{"compound": "c-Ge (Fd-3m) at a substitutional Zn doping level of 6.8×10²⁰ cm⁻³ (atomic fraction 1.56%)", "system": "non-SOC calculation, ordered array of neutral impurities, host at its undoped r2SCAN lattice constants, conduction band edge defined at L", "method": "TASK on r2SCAN geometries", "remark": "not checked against measurements", "CBM-referenced Gamma-valley energy of the dopant-free host [eV]": -0.077, "Δ(EΓ − Ec) of the Γ conduction valley on doping [eV]": 0.033, "energy of the Δ valley (0.81 of the way from Γ to X) above the conduction band minimum in the undoped host [eV]": 0.439, "energy shift upon doping of the conduction valley at 0.81 of the Γ–X distance, measured from the band edge [eV]": -0.019}